First-principles data

When positive charge carriers (holes) in C6H8AgIN2 (space group P-1, no. 2) is calculated with HSE06 + SOC, the max. power factor/τ (T = 300 K) is 9.7 ×10¹⁰ W/(m K² s), the max. power factor/τ (T = 600 K) is 13 ×10¹⁰ W/(m K² s) and the max. power factor/τ (T = 900 K) is 14 ×10¹⁰ W/(m K² s).